| Formula | Space group | expt. | Method | Remark | E_f [eV atom⁻¹] |
|---|---|---|---|---|---|
| LiCsTeSe | P3m1 | - | PBEsol+D3(BJ) | doubtful: it includes the strain energy of another functional's geometry | -0.77 |
| Al5Mn2Sc | I4/mmm | - | r²SCAN | doubtful: it includes the strain energy of another functional's geometry | -0.39 |
| CdBa2O3 | I4/mmm | - | HSE | - | -2.03 |
| Ga2Ti7O6 | C2/m | - | HSE | doubtful: it includes the strain energy of another functional's geometry | -2.25 |
| Al3Rh2 | I4/mmm | - | HSE | doubtful: it includes the strain energy of another functional's geometry | -1.08 |
| SnGa2Rh2 | P-3m1 | - | r²SCAN | - | -0.47 |
| AlPt | R-3m | AlPt (P213): formation enthalpy -47.95 kcal/mol (298 K) | rev-vdW-DF2 | - | -0.80 |
| Mo2WSiN2 | P4mm | - | BEEF-vdW | - | -0.06 |
| Pt3SSe3Te2 | Cm | - | MACE-MPA-0 (machine-learned potential) | doubtful: it includes the strain energy of another functional's geometry | -0.35 |
| Zn2Pb4Se3Te3 | C2/m | - | GGA-PBEsol | - | -0.33 |
| simple cubic BiBaO3 | - | - | GGA-PBEsol | - | -1.87 |
| Ge3SSe3Te2 | P3m1 | - | PET-OMAD-S (machine-learned potential) | doubtful: it includes the strain energy of another functional's geometry | -0.11 |